Simulation summary

[LDA] Cs8S2TeSe [C2/m] (remark: doubtful: it includes the strain energy of another functional's geometry): enthalpy of mixing ΔH_mix from the R-3m end members Cs4SSe and Cs4STe = 1.087 meV/atom